Simulation summary

Compound, Space group, Case, Theory, Result
orthorhombic YSI, Pmmn, -, rVV10, hole mass (harmonic mean over directions) 0.896 m_e
Ca2MnN3, P-1, "(001) surface, 17.3 Å film", PBEsol, work function 3.01 eV